3C-SiC:Al (F-43m, [Al] = 3.0×10²¹ cm⁻³, 6.25% of Si sites), non-SOC calculation, ordered array of neutral impurities, host at its undoped r2SCAN lattice constants by r²SCAN (remark: the same calculation in HSE06 missed its lab check) => calculated change in Eg on adding as many holes to the undoped host in jellium 0.077 eV, optical effective mass of the undoped host with the same number of holes in a jellium background 0.740 m0, unscreened plasma frequency ħω_p (undoped host, same hole density, compensating jellium) 2.37 eV
Ta-substituted beta-Ga2O3 (C2/m, Ga-site fraction 2.5%, dopant concentration 9.5×10²⁰ cm⁻³), ordered array of neutral impurities, 6 nearest-neighbor O, pure host's r2SCAN lattice, spin-orbit coupling neglected by TASK on r2SCAN geometries (remark: the same calculation in HSE06 missed its lab check) => calculated electron-induced band gap change in the pristine host (jellium model, equal carrier density) -0.034 eV, blue shift of the absorption edge of the undoped host at the same electron concentration in jellium 0.953 eV, optical mass of the pristine host at the same free-electron density with compensating jellium 0.437 m0, unscreened ħω_p (undoped host, same electron count, jellium background) 1.73 eV
S-substituted InP (F-43m, 1.56% S occupancy on the P site, 3.1×10²⁰ cm⁻³), neutral dopants in a periodic supercell, lattice constants fixed at the undoped r2SCAN+rVV10 values, without SOC by r²SCAN (remark: the same calculation in HSE06 missed its lab check) => calculated electron-induced band gap change in the pristine host (jellium model, equal carrier density) -0.005 eV
C-substituted GaAs (F-43m, 3.12% C occupancy on the As site, 6.9×10²⁰ cm⁻³), non-SOC calculation, ordered array of neutral impurities, host at its undoped r2SCAN lattice constants by HSE06 on r2SCAN geometries (remark: this method missed its lab check) => calculated change in Eg on adding as many holes to the undoped host in jellium -0.017 eV, absorption-edge upshift ΔE (undoped host + jellium, same hole concentration p) 0.424 eV, optical effective mass of the undoped host with the same number of holes in a jellium background 0.401 m0, unscreened plasma frequency ħω_p (undoped host, same hole density, compensating jellium) 1.54 eV
3C-SiC:As (F-43m, [As] = 1.5×10²¹ cm⁻³, 3.12% of Si sites), non-SOC calculation, ordered array of neutral impurities, host at its undoped r2SCAN lattice constants by TASK on r2SCAN geometries (remark: the same calculation in HSE06 missed its lab check) => calculated electron-induced band gap change in the pristine host (jellium model, equal carrier density) -0.045 eV, optical mass of the pristine host at the same free-electron density with compensating jellium 0.346 m0, unscreened ħω_p (undoped host, same electron count, jellium background) 2.45 eV
4H-SiC (P63mc) with Ga on 0.781% of the Si sites (3.8×10²⁰ cm⁻³), periodic array of neutral dopants, site beside 4 C (hexagonal), at the undoped r2SCAN lattice, site symmetry 3m, no spin-orbit coupling by TASK on r2SCAN geometries (remark: the same calculation in HSE06 missed its lab check; another form is close in energy, and other methods may prefer it) => calculated change in Eg on adding as many holes to the undoped host in jellium 0.010 eV, optical effective mass of the undoped host with the same number of holes in a jellium background 1.14 m0, unscreened plasma frequency ħω_p (undoped host, same hole density, compensating jellium) 0.677 eV
P6_3mc ZnO with a substitutional Ga_Zn concentration of 8.8×10²⁰ cm⁻³ (2.08% of Zn sites), non-SOC calculation, ordered array of neutral impurities, host at its undoped r2SCAN lattice constants by HSE06 on r2SCAN geometries (remark: this method missed its lab check) => calculated electron-induced band gap change in the pristine host (jellium model, equal carrier density) -0.105 eV, blue shift of the absorption edge of the undoped host at the same electron concentration in jellium 1.056 eV, optical mass of the pristine host at the same free-electron density with compensating jellium 0.411 m0, unscreened ħω_p (undoped host, same electron count, jellium background) 1.72 eV
Te-doped 3C-SiC (F-43m, 7.6×10²⁰ cm⁻³, 1.56% of Si sites substituted), non-SOC calculation, ordered array of neutral impurities, host at its undoped r2SCAN lattice constants by HSE06 on r2SCAN geometries (remark: this method missed its lab check) => calculated electron-induced band gap change in the pristine host (jellium model, equal carrier density) -0.058 eV, optical mass of the pristine host at the same free-electron density with compensating jellium 0.357 m0, unscreened ħω_p (undoped host, same electron count, jellium background) 2.41 eV
P-substituted SiGe (F-43m, 1.56% P occupancy on the Si site, 3.7×10²⁰ cm⁻³), long-range-ordered alloy, regularly spaced neutral dopants, constrained to the pristine r2SCAN cell, no SO coupling by LAK on r2SCAN geometries (remark: the same calculation in HSE06 missed its lab check) => calculated electron-induced band gap change in the pristine host (jellium model, equal carrier density) -0.001 eV, optical mass of the pristine host at the same free-electron density with compensating jellium 0.338 m0, unscreened ħω_p (undoped host, same electron count, jellium background) 1.22 eV
InGaZnO4 (R3m) doped with zirconium to 7.7×10²⁰ atoms/cm³ (6.25% of the zinc sites), gallium and zinc occupying different crystal layers, neutral dopant superlattice, r2SCAN cell parameters of the undoped host, SOC excluded by r²SCAN (remark: the same calculation in HSE06 missed its lab check) => calculated electron-induced band gap change in the pristine host (jellium model, equal carrier density) 0.000 eV, blue shift of the absorption edge of the undoped host at the same electron concentration in jellium 1.447 eV, optical mass of the pristine host at the same free-electron density with compensating jellium 0.497 m0, unscreened ħω_p (undoped host, same electron count, jellium background) 2.06 eV
Zn-site-doped ZnO (P63mc, [Zr]/([Zr]+[Zn]) = 6.25%, N_Zr = 2.6×10²¹ cm⁻³), non-SOC calculation, ordered array of neutral impurities, host at its undoped r2SCAN lattice constants by r²SCAN (remark: the same calculation in HSE06 missed its lab check) => calculated electron-induced band gap change in the pristine host (jellium model, equal carrier density) -0.115 eV, blue shift of the absorption edge of the undoped host at the same electron concentration in jellium 2.667 eV, optical mass of the pristine host at the same free-electron density with compensating jellium 0.705 m0, unscreened ħω_p (undoped host, same electron count, jellium background) 3.22 eV
Ge (Fd-3m) doped with 1.56 at.% substitutional P (6.8×10²⁰ cm⁻³), periodic dopants in charge state q = 0, undoped lattice parameters from r2SCAN, w/o SOC, CB edge taken as Ec(L) by LAK on r2SCAN geometries (remark: the same calculation in HSE06 missed its lab check) => calculated electron-induced band gap change in the pristine host (jellium model, equal carrier density) -0.007 eV
Si-substituted beta-Ga2O3 (C2/m, Ga-site fraction 1.67%, dopant concentration 6.3×10²⁰ cm⁻³), ordered array of neutral impurities, 4 nearest-neighbor O, pure host's r2SCAN lattice, spin-orbit coupling neglected by LAK on r2SCAN geometries (remark: the same calculation in HSE06 missed its lab check) => calculated electron-induced band gap change in the pristine host (jellium model, equal carrier density) -0.003 eV, blue shift of the absorption edge of the undoped host at the same electron concentration in jellium 0.826 eV, optical mass of the pristine host at the same free-electron density with compensating jellium 0.393 m0, unscreened ħω_p (undoped host, same electron count, jellium background) 1.49 eV
In2O3 (Ia-3) doped with zirconium to 9.5×10²⁰ cm⁻³ (3.12% of the indium sites), periodically repeated neutral dopants, site with 6 O neighbors and point symmetry 2, r2SCAN lattice constants of the pristine host, no SOC by HSE06 on r2SCAN geometries (remark: this method missed its lab check; another form is close in energy, and other methods may prefer it) => calculated electron-induced band gap change in the pristine host (jellium model, equal carrier density) -0.108 eV, blue shift of the absorption edge of the undoped host at the same electron concentration in jellium 1.134 eV, optical mass of the pristine host at the same free-electron density with compensating jellium 0.368 m0, unscreened ħω_p (undoped host, same electron count, jellium background) 1.89 eV
Zn-site-doped ZnO (P63mc, [Ti]/([Ti]+[Zn]) = 2.78%, N_Ti = 1.2×10²¹ cm⁻³), non-SOC calculation, ordered array of neutral impurities, host at its undoped r2SCAN lattice constants by r²SCAN (remark: the same calculation in HSE06 missed its lab check) => calculated electron-induced band gap change in the pristine host (jellium model, equal carrier density) -0.050 eV, blue shift of the absorption edge of the undoped host at the same electron concentration in jellium 1.854 eV, optical mass of the pristine host at the same free-electron density with compensating jellium 0.565 m0, unscreened ħω_p (undoped host, same electron count, jellium background) 2.40 eV
Si3Ge:Al (P-4m2, [Al] = 7.5×10²⁰ cm⁻³, 2.08% of Si sites), ordered alloy, periodic array of neutral dopants, site beside 2 Si and 2 Ge, at the undoped r2SCAN lattice, site symmetry mm2, no spin-orbit coupling by HSE06 on r2SCAN geometries (remark: this method missed its lab check; another form is close in energy, and other methods may prefer it) => calculated change in Eg on adding as many holes to the undoped host in jellium -0.022 eV, optical effective mass of the undoped host with the same number of holes in a jellium background 0.343 m0, unscreened plasma frequency ħω_p (undoped host, same hole density, compensating jellium) 1.74 eV
Bi-substituted SiGe (F-43m, 3.7% Bi occupancy on the Ge site, 8.7×10²⁰ cm⁻³), long-range-ordered alloy, regularly spaced neutral dopants, constrained to the pristine r2SCAN cell, no SO coupling by r²SCAN (remark: the same calculation in HSE06 missed its lab check) => calculated electron-induced band gap change in the pristine host (jellium model, equal carrier density) -0.010 eV, optical mass of the pristine host at the same free-electron density with compensating jellium 0.376 m0, unscreened ħω_p (undoped host, same electron count, jellium background) 1.78 eV
hexagonal WS2 (2H, P63/mmc) with 6.25% P occupancy of the S site (2.3×10²¹ P atoms/cm³), layered bulk crystal, periodic neutral dopants, pristine r2SCAN+rVV10 cell, no SOC by TASK on r2SCAN+rVV10 geometries (remark: the same calculation in HSE06 missed its lab check) => calculated change in Eg on adding as many holes to the undoped host in jellium 0.011 eV, optical effective mass of the undoped host with the same number of holes in a jellium background 0.839 m0, unscreened plasma frequency ħω_p (undoped host, same hole density, compensating jellium) 1.94 eV
Si (Fd-3m) doped with 1.85 at.% substitutional Sb (9.2×10²⁰ cm⁻³), non-SOC calculation, ordered array of neutral impurities, host at its undoped r2SCAN lattice constants by HSE06 on r2SCAN geometries (remark: this method missed its lab check) => calculated electron-induced band gap change in the pristine host (jellium model, equal carrier density) -0.031 eV, optical mass of the pristine host at the same free-electron density with compensating jellium 0.352 m0, unscreened ħω_p (undoped host, same electron count, jellium background) 1.90 eV
Mg-substituted GaAs (F-43m, 1.56% Mg occupancy on the Ga site, 3.4×10²⁰ cm⁻³), non-SOC calculation, ordered array of neutral impurities, host at its undoped r2SCAN lattice constants by LAK on r2SCAN geometries (remark: the same calculation in HSE06 missed its lab check) => calculated change in Eg on adding as many holes to the undoped host in jellium 0.000 eV, absorption-edge upshift ΔE (undoped host + jellium, same hole concentration p) 0.281 eV, optical effective mass of the undoped host with the same number of holes in a jellium background 0.411 m0, unscreened plasma frequency ħω_p (undoped host, same hole density, compensating jellium) 1.07 eV
crystalline InGaZnO4 (R3m) at a substitutional Ge doping level of 1.4×10²¹/cm³ (In-site fraction 11.1%), gallium and zinc occupying different crystal layers, neutral dopant superlattice, r2SCAN cell parameters of the undoped host, SOC excluded by HSE06 on r2SCAN geometries (remark: this method missed its lab check) => calculated electron-induced band gap change in the pristine host (jellium model, equal carrier density) -0.130 eV, blue shift of the absorption edge of the undoped host at the same electron concentration in jellium 1.257 eV, optical mass of the pristine host at the same free-electron density with compensating jellium 0.443 m0, unscreened ħω_p (undoped host, same electron count, jellium background) 2.06 eV
hexagonal MoS2 (2H, P63/mmc) with 12.5% Nb occupancy of the Mo site (2.3×10²¹ Nb atoms/cm³), layered bulk crystal, periodic neutral dopants, pristine r2SCAN+rVV10 cell, no SOC by HSE06 on r2SCAN+rVV10 geometries (remark: this method missed its lab check) => calculated change in Eg on adding as many holes to the undoped host in jellium -0.072 eV, optical effective mass of the undoped host with the same number of holes in a jellium background 0.862 m0, unscreened plasma frequency ħω_p (undoped host, same hole density, compensating jellium) 1.92 eV
c-Ge (Fd-3m) containing 1.4×10²¹ In atoms per cm³ on lattice sites (3.12 at.%), periodic dopants in charge state q = 0, undoped lattice parameters from r2SCAN, w/o SOC, CB edge taken as Ec(L) by TASK on r2SCAN geometries (remark: the same calculation in HSE06 missed its lab check; the band edge that is followed isn't the host's outermost in this method) => calculated change in Eg on adding as many holes to the undoped host in jellium 0.017 eV
2H-MoS2 (P63/mmc) with Ta on 4.17% of the Mo sites (7.7×10²⁰ cm⁻³), bulk layered crystal, periodic array of neutral dopants, at the undoped r2SCAN+rVV10 lattice, no spin-orbit coupling by r2SCAN on r2SCAN+rVV10 geometries (remark: the same calculation in HSE06 missed its lab check) => calculated change in Eg on adding as many holes to the undoped host in jellium 0.009 eV, optical effective mass of the undoped host with the same number of holes in a jellium background 0.861 m0, unscreened plasma frequency ħω_p (undoped host, same hole density, compensating jellium) 1.11 eV